DFT results

Formula; Case; Method; Remark; Result
In-Zn-O in the amorphous phase (In:Zn at. ratio 1:2); "O atom (bonded to 2 In and 1 Zn; to 2 In and 2 Zn without the defect; 3.99 Å from the defect) at an O vacancy (charge +2; the missing O was bonded to 1 In and 3 Zn; nearest metals Zn at 1.9 Å, Zn at 2.3 Å, In at 2.3 Å, Zn at 2.6 Å and Zn at 2.9 Å)"; HSE06 on r2SCAN geometries; "such values missed their lab check; a learned potential made the glass"; quadrupole coupling C_Q of ¹⁷O 3.82 MHz
Cl on O's site in amorphous In-Ga-Zn oxide (In:Ga:Zn = 10:1:1); mean over sites; r2SCAN + transition-state theory; "a learned potential made the glass; not checked against measurements; a lower hop is often missed; one hop doesn't show how mobile it is"; "log10 of the lowest-barrier hop's rate per second (charge +1, Cl moves to another place, at 100 °C) -9.8; log10 of the lowest-barrier hop's rate per second (charge +1, Cl moves to another place, at 250 °C) -3.2; log10 of the lowest-barrier hop's rate per second (charge +1, Cl moves to another place, at 400 °C) 0.5"